At the AMSET without the carriers' screening of phonons (r²SCAN's bands fitted to HSE06's, with spin-orbit coupling) level, Ag2PdO3 in C2/m shows a POP share of the total electron scattering rate at 900 K (pure crystal) of 85 %, a best-to-worst-axis S²σ ratio at 900 K from AMSET, at the electron concentration that maximizes the best-axis S²σ of 1.4, a maximum n-type power factor along the best axis at 900 K (AMSET) of 30.2 μW/(cm K²), an electron conductivity σn at 900 K (10¹⁹ electrons/cm³, AMSET) of 25 S/cm and an AMSET carrier mobility at an n-type doping level of 10¹⁹ cm⁻³ and T = 900 K of 15 cm² V⁻¹ s⁻¹.